Calculated properties

formula & case & theory & remark & result \\
\hline
amorphous Si3N4 & Zr on Si's site, mean over sites & HSE06 hybrid DFT & this method missed its lab check in oxides; a learned potential made the glass; only 1 of 6 sites gave a value & vertical (Franck–Condon) +1 → 0 transition level above the VBM 1.23 eV; unrelaxed charge transition level, energy below E$_{CBM}$, +1 → 0 in the +1 geometry 3.25 eV \\
a-Al$_{0.4}$O$_{0.6}$ & antimony on the aluminum site, site-to-site average & HSE06 hybrid DFT & this method missed its lab check; a learned potential made the glass & vertical (Franck–Condon) 0 → +1 transition level above the VBM 0.22 eV; unrelaxed charge transition level, energy below E$_{CBM}$, 0 → +1 in the 0 geometry 5.24 eV; vertical (Franck–Condon) -1 → 0 transition level above the VBM 2.96 eV; unrelaxed charge transition level, energy below E$_{CBM}$, -1 → 0 in the -1 geometry 2.50 eV \\
a-La$_{0.4}$O$_{0.6}$ & nickel on the lanthanum site, site-to-site average & HSE06 hybrid DFT & this method missed its lab check; a learned potential made the glass & vertical (Franck–Condon) -2 → -1 transition level above the VBM 2.07 eV; unrelaxed charge transition level, energy below E$_{CBM}$, -2 → -1 in the -2 geometry 2.68 eV \\
amorphous HfSiO4 & Cd on Si's site, mean over sites & HSE06 hybrid DFT & this method missed its lab check; a learned potential made the glass; only 1 of 6 sites gave a value & vertical (Franck–Condon) 0 → -1 transition level above the VBM 5.99 eV; unrelaxed charge transition level, energy below E$_{CBM}$, 0 → -1 in the 0 geometry 0.02 eV \\